| Compound | Space group | Functional | Remark | Result |
|---|---|---|---|---|
| film of SrSe(100) [Fm3̄m] on GaSb(100) [F4̄3m] | - | r²SCAN+rVV10 with HSE06 band edges | - | valence offset (film less substrate) -1.94 eV; conduction offset (film less substrate) 0.384 eV |
| GaPtZr(112̄2) surface | P6̄2c | r²SCAN | - | surface energy 1.71 J/m² |
| film of SrTa₂O₆(100) [Pnma] on ZnGeAs₂(110) [I4̄2d], fit 2 | - | r²SCAN+rVV10 with HSE06 band edges | - | valence offset (film less substrate) -4.72 eV; conduction offset (film less substrate) -0.935 eV |
| Al0.1875Ga0.8125N/In0.125Ga0.875N on In0.125Ga0.875N(0001) | - | HSE06 with spin–orbit coupling | this method failed a lab check: barrier for holes | hole barrier from the first layer into the second -0.169 eV |
| P-43m Cu3NbS4(100) on P63mc GaN(11-20) | - | r²SCAN+rVV10 | - | work of separation 0.905 J/m²; shortest distance across 1.89 Å; interface dipole -0.468 eV |
| Im-3m Fe(111) on Fm-3m Rh(111) | - | r²SCAN+rVV10 | - | work of separation 4.49 J/m²; shortest distance across 2.32 Å; contact potential -1.37 eV |
| AlInAs₂(100) [P4̄m2] [zincblende (110)] covered by IrGe₄(101̄1) [P3₁21] | - | r²SCAN+rVV10 | this method failed a lab check: work of separation | work of separation 1.13 J/m² |
| film of ZrO₂(100) [Pca2₁] on Ag₂BaSnSe₄(001) [I222] | - | r²SCAN+rVV10 with HSE06 band edges | - | valence offset (film less substrate) -3.40 eV; conduction offset (film less substrate) 1.23 eV |